Simulation summary

compound	symmetry	method	result
zincochromite (Cr2ZnO4)	-	GGA-PBE	net moment 0.00 μB/atom
Gd2C3N6	C2/m, no. 12	r2SCAN+rVV10	energy of formation -0.94 eV/atom